When a (100)-oriented surface of bismuth scandium telluride (BiSc₄Te₃) (space group I4/mmm, #139) is calculated with r²SCAN+rVV10, the E_vac − E_F is 3.3 eV.

We ran r2SCAN on a (102)-oriented FeB-type YNi surface (ISPIN = 1) and found that its E_vac − E_F is 3.2 eV.